DFT results

We ran DFT-PBE on trigonal HfMoSeTe$_{3}$ in No. 156 (biaxial ε$_{∥}$ = +1%, (0001) plane) and found that its mean density of states in a window of roughly ±0.2 eV centred on E$_{F}$ is 0.248 states/eV per atom.
We ran DFT-PBEsol on 1T-TiSe$_{2}$ in No. 164 (biaxially strained by +1.6% in the (0001) plane, cell otherwise fixed) and found that its mean density of states in a window of roughly ±0.2 eV centred on E$_{F}$ is 0.303 states/eV per atom and its average band velocity magnitude at E$_{F}$ is 3.583 10⁵ m/s.